1L-ZnPS3/1L-HfS2 / r2SCAN+rVV10 with HSE06 band edges (remark: this method failed a lab check: barrier for holes) / valence-band edge of HfS2 above that of ZnPS3: -0.121 eV
film of MgCu2-type NdPt2(110) on cubic ZnSe(110) / r2SCAN+rVV10 / minimum distance across the interface d_min: 2.46 angstrom / interface dipole: -0.717 eV
film of cubic TmAu(111) on orthorhombic GeS(100) / r2SCAN+rVV10 (remark: this method failed a lab check: work of separation) / work of separation: 1.98 J m⁻²
film of orthorhombic ZnSb(010) on skutterudite IrAs3(110) / r2SCAN+rVV10 / work of separation: 1.49 J m⁻² / minimum distance across the interface d_min: 2.33 angstrom / interface dipole: -0.0969 eV
Heusler Co2FeGa / r2SCAN meta-GGA / lattice mismatch strain on Si(111) (best symmetry-preserving match): 4.0 % / minimum coincidence cell area A_min on Si(111) (misfit ≤ 2%): 167 Å² / misfit strain ε on Si(111) (optimal simple match with symmetry preserved): 4.0 % / strain ε at the optimal simple lattice match with Si(111): 4.0 %
1L-WS2/1L-MoSi2N4 / r2SCAN+rVV10 with HSE06 band edges / conduction-band edge of WS2 above that of MoSi2N4: -0.216 eV
Mo0.75W0.25Se2 on MoS2 / r2SCAN+rVV10 / interfacial binding energy (Eb): 17.5 meV/Å^2 / vdW gap width: 3.48 angstrom / interface dipole: -0.0425 eV
film of trigonal CaI2(0001) on hexagonal BaAgP(11-20), lattice match 2 / r2SCAN+rVV10 / work of separation: 0.290 J m⁻² / minimum distance across the interface d_min: 3.84 angstrom / interface dipole: -0.186 eV
hexagonal C(0001) on B1 LiF(100) / r2SCAN+rVV10 with HSE06 band edges (remark: this method failed a lab check: a barrier's change between two metals on one substrate) / n-type Schottky barrier: 6.71 eV / p-type Schottky barrier: 5.13 eV
film of body-centered cubic Na(110) on orthorhombic Ni2Si(001) / r2SCAN+rVV10 / work of separation: 1.63 J m⁻² / minimum distance across the interface d_min: 2.72 angstrom / interfacial contact potential: -1.79 eV
1L-Sb2Te3/1L-SnS2 / r2SCAN+rVV10 with HSE06 band edges (remark: unreliable, as it has next to no gap; this method failed a lab check: barrier for holes) / valence-band edge of SnS2 above that of Sb2Te3: -2.02 eV
B1 MgO(100)/cubic TiNiSn(100) / r2SCAN+rVV10 with HSE06 band edges / valence-band edge of MgO above that of TiNiSn: -2.76 eV / conduction-band edge of MgO above that of TiNiSn: 3.33 eV
face-centered cubic Al(110) on rhombohedral SrCN2(01-12) / r2SCAN+rVV10 with HSE06 band edges (remark: this method failed a lab check: a barrier's change between two metals on one substrate) / n-type Schottky barrier: 0.894 eV / p-type Schottky barrier: 3.51 eV
Tl(0001) on NaCl(001) (rock salt structure) / r2SCAN+rVV10 / interfacial spacing d: 3.54 angstrom
film of rhombohedral BaTiO3(11-20) on tetragonal CuInS2(110) / r2SCAN+rVV10 / work of separation: 1.21 J m⁻² / minimum distance across the interface d_min: 2.24 angstrom / interface dipole: -1.12 eV
film of cubic BaNbO3(110) on delafossite PtCoO2(01-12) / r2SCAN+rVV10 / work of separation: 1.50 J m⁻² / minimum distance across the interface d_min: 1.86 angstrom / interfacial contact potential: -1.92 eV